Calculated properties

| Crystal | Theory | Remark | Adsorbate Ti–N bond length [Å] |
|---|---|---|---|
| Ti(CH3CH(CH3)OH)(NH2) adsorbed on TiN(100) terminated by both N and Ti atoms | rev-vdW-DF2 | some starts fell apart, so it may be short-lived | 2.02 |